PBEsol predicts that rhombohedral Mo4N3 [#166] has an average volume per atom of 10.7 Å3/atom.

PBEsol gives monoclinic SrCaY2Au4Zn4 [#12] (biaxially strained by -1.2% in the (001) plane) a calculated band gap of 0.00 eV.

r2SCAN+SOC predicts that orthorhombic BaHfS3 [#65] (remark: doubtful) has an electron effective mass m* of 0.32 m_e.

SCAN gives cubic TaVMoRh [#216] a D(E) averaged from about 0.2 eV below to about 0.2 eV above E_F of 1.076 states/eV per atom and an average electron speed at the Fermi level of 2.788 10⁵ m/s.

PBEsol predicts that rhombohedral Mo2Ru4AgAl [#166] (-1.2% [0001] uniaxial strain) has a lowest zone-center optical phonon frequency (negative if imaginary) of 115.0 cm⁻¹.

PBEsol gives GaIn4P2As3 [Imm2] a calculated band gap of 0.00 eV.

rMS-RPBEl predicts that hexagonal Zn3Mg [#194] (in the Zn3Al lattice) has a D(E) averaged from about 0.2 eV below to about 0.2 eV above E_F of 0.299 states/eV per atom.

r2SCAN+SOC gives ScIn [P4/mmm] a D(E) averaged from about 0.4 eV below to about 0.4 eV above E_F of 0.789 states/eV per atom.

MACE-MPA-0 (machine-learned potential) predicts that rhombohedral Mg2Cu3Si [#166] has a formation energy per atom of -0.23 eV per atom.

PBEsol predicts that cubic ScMoV4 [#216] has a Poisson's ratio (Hill) of 0.468, a polycrystalline longitudinal sound velocity of 5.332 km s⁻¹, a polycrystalline shear wave velocity of 1.302 km s⁻¹ and an elastic-constant Debye temperature T_D of 180.7 K.

HSE06 predicts that tetragonal LaPt2Au [#123] has a D(E) averaged from about 0.2 eV below to about 0.2 eV above E_F of 0.267 states/eV per atom and an average electron speed at the Fermi level of 4.699 10⁵ m/s.

SCAN+rVV10 predicts that orthorhombic Sc2Al2AsS3 [#44] has an average volume per atom of 18.2 Å3/atom.

PET-OMAD-S (machine-learned potential) gives tetragonal YGaN2 [#115] a Voigt–Reuss–Hill shear modulus of 31.79 GPa, a Young's modulus E in the Hill approximation of 88.48 GPa, an elastic stiffness coefficient c11 of 240.2 GPa, an elastic stiffness coefficient c12 of 71.77 GPa, an elastic stiffness coefficient c13 of 106.3 GPa and an elastic stiffness coefficient c33 of 177.8 GPa.

BEEF-vdW predicts that ScAl2N3 [I-4m2] has a Voigt–Reuss–Hill shear modulus of 73.74 GPa, a Young's modulus E in the Hill approximation of 193.4 GPa, an elastic stiffness coefficient c11 of 321.8 GPa, an elastic stiffness coefficient c12 of 48.45 GPa and an elastic stiffness coefficient c13 of 138.4 GPa.

LDA predicts that SiGeCl4 [Pmn21] (+3% biaxial strain in the (100) plane) has a calculated band gap of 1.86 eV.

r2SCAN predicts that orthorhombic TiMo7 [#65] has an average volume per atom of 15.6 Å3/atom.

PBEsol predicts that hexagonal Ti2AgPdGa2 [#187] (under 12 GPa) (remark: without LO-TO splitting) has a highest phonon wavenumber at q = 0 (without LO–TO splitting) of 315 cm⁻¹.

PBEsol gives orthorhombic InS [#58] (biaxially strained by -2.4% in the (100) plane) a strain-induced change in total energy of 5.159 meV/atom and a half-trace of the in-plane stress tensor (compression negative) of -1.474 GPa.

PBEsol predicts that tetragonal Mg2Cd2ZnSe5 [#119] (remark: doubtful) has an average ε_∞ of 6.311, an average lattice thermal conductivity at 300 K of 4.812 W/(m·K), a basal-plane (⊥ c) lattice thermal conductivity at T = 300 K of 5.527 W/(m·K), an average lattice thermal conductivity of the isotopically pure crystal at 300 K of 4.940 W/(m·K) and a mean long-wavelength refractive index of 2.512.

DD-RSH-CAM predicts that trigonal Cs3AgMoWO8 [#156] has a calculated band gap of 7.95 eV.

r2SCAN predicts that HgSc2Se2Te2 [C2] (+3% biaxial strain in the (001) plane) has a calculated band gap of 1.30 eV.

MS2 predicts that orthorhombic CaAg3Ga2 [#65] (biaxially strained by -1% in the (001) plane) has a D(E) averaged from about 0.2 eV below to about 0.2 eV above E_F of 0.327 states/eV per atom.

r2SCAN gives Ba2HfZrN4 [I-4] a lowest zone-center optical phonon frequency (negative if imaginary) of 92.22 cm⁻¹, an average ε_∞ of 6.047, a mean long-wavelength refractive index of 2.459 and an extraordinary minus ordinary refractive index of -0.115.

PBEsol predicts that tetragonal NaLi2AgI4 [#121] has a static k value of 5.2.

PET-OMAD-S+D3(BJ) (machine-learned potential) gives rhombohedral SrTl2O2 [#166] an elastic stiffness coefficient c44 of 27.63 GPa and a Poisson's ratio (Hill) of 0.297.

HSE06 predicts that cubic BaCaAuAg [#216] has a D(E) averaged from about 0.2 eV below to about 0.2 eV above E_F of 0.627 states/eV per atom, an average electron speed at the Fermi level of 5.670 10⁵ m/s, a Voigt–Reuss–Hill shear modulus of 8.85 GPa, a Young's modulus E in the Hill approximation of 24.25 GPa, an elastic stiffness coefficient c11 of 51.01 GPa and an elastic stiffness coefficient c12 of 21.00 GPa.

PBEsol predicts that MgCdZn3O5 [Imm2] has an electron effective mass m* of 0.15 m_e.

PET-OMat-S (machine-learned potential) gives tetragonal Ta4WRe [#123] a Voigt–Reuss–Hill shear modulus of 83.85 GPa, a Young's modulus E in the Hill approximation of 224.1 GPa, an elastic stiffness coefficient c11 of 354.7 GPa, an elastic stiffness coefficient c12 of 170.6 GPa, an elastic stiffness coefficient c13 of 171.9 GPa and an elastic stiffness coefficient c33 of 320.5 GPa.

LDA predicts that orthorhombic Sr2CdSe3 [#71] has a hole effective mass (harmonic mean over directions) of 0.506 m_e.

PBEsol gives KLiNb2O6 [R3m] a hole effective mass (harmonic mean over directions) of 1.575 m_e.

PBEsol gives cubic NaLi3HfS4 [#215] a hole effective mass (harmonic mean over directions) of 1.939 m_e, a Voigt–Reuss–Hill shear modulus of 9.37 GPa, a Young's modulus E in the Hill approximation of 24.74 GPa, an elastic stiffness coefficient c11 of 46.76 GPa, an elastic stiffness coefficient c12 of 11.06 GPa and an elastic stiffness coefficient c44 of 5.90 GPa.

r2SCAN gives monoclinic AlInNb2O8 [#3] a hole effective mass (harmonic mean over directions) of 1.821 m_e, a highest Γ-point phonon frequency of the simulation cell of 822.4 cm⁻¹ and an energy relative to the composition-weighted average of InNbO4 and AlNbO4 in their P2/c forms of 30.63 meV/atom.